DFT results

perovskite SrZrO3 with 1 Cd for Sr in 8 formula units (stress-free, space group Pm, pseudocubic axes a ≤ b ≤ c) was studied in PBEsol (remark: not checked against measurements; the cell is polar, so this may be a frozen ferroelectric's response; includes local shifts around the defects), where its ionic polarization calculated from formal charges equals 2.8 μC cm⁻².
Within PBEsol, a perovskite-type BaTiO<sub>3</sub>/BaSnO<sub>3</sub> superlattice with (110) interfaces (3 and 1 cation planes in turn, stress-free, space group Pmm2, pseudocubic axes a ≤ b) (remark: not checked against measurements; the cell is polar, so this may be a frozen ferroelectric's response) is found to have an ionic polarization calculated from formal charges of 17.9 μC cm⁻².
Within PBEsol, (Y + Mo)-doped rutile TiO<sub>2</sub> (16-f.u. cell, Ti sites substituted with 2 Y and 1 Mo) (lowest in energy of the arrangements tried, relaxed to σ<sub>ij</sub> = 0, P1 space group, indexed on the ideal rutile cell with a ≤ b) (remark: not checked against measurements; the rutile cell is partly reconstructed; the rutile cell can't hold a distortion that may lower it; the cell is polar, so this may be a frozen ferroelectric's response; undoped rutile TiO2 comes out much too soft; includes local shifts around the defects) is found to have an ionic polarization calculated from formal charges of 10.1 μC cm⁻².
Within PBEsol, rutile TiO2 with 3 B for Ti and 1 interstitial B in 12 formula units (lowest arrangement found, stress-free, space group P1, the ideal rutile cell's axes a ≤ b) (remark: not checked against measurements; the rutile cell is partly reconstructed; the rutile cell can't hold a distortion that may lower it; the cell is polar, so this may be a frozen ferroelectric's response; undoped rutile TiO2 comes out much too soft; includes local shifts around the defects) is found to have an ionic polarization calculated from formal charges of 40.1 μC cm⁻².
Sr/Hf co-doped BaTiO<sub>3</sub> perovskite (4 Sr replacing Ba and 4 Hf replacing Ti per 8 f.u.) (space group P1, single quasi-random configuration, relaxed stress-free cell, referred to pseudocubic axes a ≤ b ≤ c) was studied in PBEsol (remark: not checked against measurements; the cell is polar, so this may be a frozen ferroelectric's response; includes local shifts around the defects), where its ionic polarization calculated from formal charges equals 8.8 μC cm⁻².
(P, N) co-doped anatase TiO<sub>2</sub> (1 P_Ti + 1 N_O in 16 f.u.) (most favorable arrangement found, P1 symmetry, no external stress, a ≤ b in the ideal anatase frame) was studied in r2SCAN+rVV10 (remark: not checked against measurements; the cell is polar, so this may be a frozen ferroelectric's response; includes local shifts around the defects), where its ionic polarization calculated from formal charges equals 10.4 μC cm⁻².
Within LDA, perovskite-type SrTiO<sub>3</sub> in which barium replaces 4 of the strontium atoms in 8 formula units (one quasi-random cell, (110) film clamped to the lattice of SrRuO3, space group Ama2, pseudocubic axes a ≤ b) (remark: not checked against measurements; functionals give different space groups; for one orientation of the dopants; the cell is polar, so this may be a frozen ferroelectric's response; omits the quantum motion that keeps real SrTiO3 non-polar; includes local shifts around the defects) is found to have an ionic polarization calculated from formal charges of 11.4 μC cm⁻².
(La + P)-doped rutile TiO<sub>2</sub> (16-f.u. cell, Ti sites substituted with 1 La and 1 P) (lowest in energy of the arrangements tried, relaxed to σ<sub>ij</sub> = 0, P1 space group, indexed on the ideal rutile cell with a ≤ b) was studied in PBEsol (remark: not checked against measurements; the rutile cell is partly reconstructed; the rutile cell can't hold a distortion that may lower it; the cell is polar, so this may be a frozen ferroelectric's response; undoped rutile TiO2 comes out much too soft; includes local shifts around the defects), where its ionic polarization calculated from formal charges equals 36.8 μC cm⁻².
the Ruddlesden–Popper (RP) compound Ba<sub>4</sub>Ti<sub>3</sub>O<sub>10</sub> ((001)-oriented film under 0% biaxial strain, space group Fmm2 (No. 42), ideal RP cell setting with a ≤ b) was studied in r2SCAN+rVV10 (remark: not checked against measurements; the cell is polar, so this may be a frozen ferroelectric's response), where its ionic polarization calculated from formal charges equals 15.7 μC cm⁻².
(Pb, F) co-doped rutile TiO<sub>2</sub> with 1 Pb replacing Ti and 2 F replacing O in 16 formula units (lowest in energy of the arrangements tried, relaxed to σ<sub>ij</sub> = 0, C2 space group, indexed on the ideal rutile cell with a ≤ b) was studied in PBEsol (remark: not checked against measurements; the rutile cell can't hold a distortion that may lower it; the cell is polar, so this may be a frozen ferroelectric's response; undoped rutile TiO2 comes out much too soft; includes local shifts around the defects), where its ionic polarization calculated from formal charges equals 2.5 μC cm⁻².
Within PBEsol, rutile TiO2 with 1 Bi for Ti and 1 interstitial H in 16 formula units (lowest arrangement found, stress-free, space group P1, the ideal rutile cell's axes a ≤ b) (remark: not checked against measurements; the rutile cell can't hold a distortion that may lower it; functionals disagree on how polar it is; the cell is polar, so this may be a frozen ferroelectric's response; undoped rutile TiO2 comes out much too soft; includes local shifts around the defects) is found to have an ionic polarization calculated from formal charges of 10.7 μC cm⁻².
Within LDA, the 8-formula-unit perovskite BaTiO<sub>3</sub> cell containing 2 Na in place of Ba and 1 vacant O site (min-energy config. found, stress = 0, SG Pm, axes a<sub>pc</sub> ≤ b<sub>pc</sub> ≤ c<sub>pc</sub>) (remark: not checked against measurements; the cell is polar, so this may be a frozen ferroelectric's response; includes local shifts around the defects) is found to have an ionic polarization calculated from formal charges of 18.3 μC cm⁻².
Within r2SCAN+rVV10, rutile-phase TiO<sub>2</sub> containing 2 Ga in place of Ti and 1 vacant O site per 8 formula units ((101) epilayer commensurately strained on MoO<sub>2</sub>, most stable atomic arrangement identified, sp. gr. P1, crystallographic axes of ideal rutile) (remark: not checked against measurements; for one orientation of the dopants; the film keeps a shear from its dopants' order; undoped rutile TiO2 comes out much too soft; includes local shifts around the defects) is found to have an ionic polarization calculated from formal charges of 13.7 μC cm⁻².
MgO:Be (rock salt, 4 Be_Mg in 16 f.u.) (one quasi-random cell, (001) film clamped to the lattice of NbN, space group P1, pseudocubic axes a ≤ b) was studied in PBEsol (remark: not checked against measurements; the rock-salt cell is far from its ideal form; the film keeps a shear from its dopants' order; includes local shifts around the defects), where its ionic polarization calculated from formal charges equals 4.5 μC cm⁻².
Within PBEsol, SrZrO<sub>3</sub> (perovskite, 8 f.u.) with 1 Bi-for-Sr and 1 Li-for-Sr substitutions (min-energy config. found, stress = 0, SG Pm, axes a<sub>pc</sub> ≤ b<sub>pc</sub> ≤ c<sub>pc</sub>) (remark: not checked against measurements; the cell is polar, so this may be a frozen ferroelectric's response; includes local shifts around the defects) is found to have an ionic polarization calculated from formal charges of 11.8 μC cm⁻².
Within LDA, Mg/La co-doped BaTiO<sub>3</sub> perovskite (1 Mg replacing Ti and 2 La replacing Ba per 8 f.u.) (lowest-total-energy arrangement found, relaxed lattice and positions, Amm2, c ≥ b ≥ a in pseudocubic axes) (remark: not checked against measurements; functionals disagree on whether it's polar; the cell is polar, so this may be a frozen ferroelectric's response; includes local shifts around the defects) is found to have an ionic polarization calculated from formal charges of 15.6 μC cm⁻².
Within PBEsol, perovskite-type CaTiO<sub>3</sub> in which carbon replaces 1 of the titanium atoms in 8 formula units (stress-relaxed, space-group P1, pseudocubic cell edges a ≤ b ≤ c) (remark: not checked against measurements; the cell is polar, so this may be a frozen ferroelectric's response; includes local shifts around the defects) is found to have an ionic polarization calculated from formal charges of 27.0 μC cm⁻².